[SOGGA] BeZn₂STe₂(101̄0) surface (No. 186), 6.9 Å film: ionization potential (IP) = 4.95 eV
[PBEsol] ordered Sn₀.₂₅Si₀.₇₅O₂ (No. 143) (remark: doubtful): harmonic average of the effective mass of holes over crystal directions = 2.348 m₀
[PBEsol] YbFeGe(010) surface (No. 12), 6.1 Å film: E_vac − E_F = 3.78 eV
[r²SCAN] Mg₂Pt₄Pd₂B, film with its surfaces parallel to the (101) planes, about 9 Å thick ({111} on the underlying cubic axes), with Ag for the outermost Mg: E_vac − E_F = 5.11 eV
[r²SCAN+rVV10] RhCo₂Ni₃Al₆ (No. 38): N(E) within ~0.4 eV of E_F = 0.473 states/eV per atom
[LDA] RhPd (No. 164): N(E) within ~0.2 eV of E_F = 1.945 states/eV per atom, mean Fermi velocity ⟨v_F⟩ = 2.634 10⁵ m/s
[LDA] ScSH (P-6m2), (11-20) surface, 5.2 Å film: ionization potential (IP) = 4.93 eV
[HSE06] GeSi₅ (No. 187): calculated largest spacing between adjacent energy levels near the Fermi level = 0.917 eV, calculated gap between the highest occupied and lowest unoccupied levels = 0.917 eV
[LDA] NaTl2BiI6 (R3), Te substituting for I (site 1 of 2), 1 in 18: net spin magnetic moment per cell = 1 Bohr magnetons, largest atomic spin magnetic moment = 0.242 Bohr magnetons
[PET-OMAD-S (machine-learned potential)] GaAlBAs₃ (No. 8): Debye temperature from elastic constants = 394.6 K
[PBEsol] ScZrGe₄(010) surface (No. 38), 3.8 Å film (remark: doubtful): E_vac − E_F = 4.50 eV
[PBEsol] Ag₃TaSe₂Te₂ (No. 35), substitutional Br on the Te site, 1 in 8: net spin magnetic moment per cell = 1 Bohr magnetons, largest atomic spin magnetic moment = 0.361 Bohr magnetons
[MACE-MPA-0 (machine-learned potential)] CrCo₈ (No. 139): C44 = 150.2 GPa, highest Gamma-point phonon wavenumber of the calculated cell = 223.6 1/cm, Poisson's ratio (Hill) = 0.272, longitudinal wave speed c_L in a polycrystal = 6.311 km/s, S-wave velocity of the polycrystalline material = 3.533 km/s, Debye temperature from elastic constants = 528.8 K
[PET-OMat-S (machine-learned potential)] Sr₃Mg₄Y (No. 123), neutral Mg antisite on the Sr site (next to 8 Mg, 5 Sr and 1 Y), 32-atom cell, from the pure elements: defect formation energy = 0.33 eV
[r²SCAN+rVV10] InAuNiSn (C2/m): heat of formation = -0.22 eV per atom
[HSE12+SOC] MgScHfFe(110) surface (No. 99), 6.5 Å film (remark: doubtful: it includes the strain energy of another functional's geometry): surface formation energy = 1.59 J/m²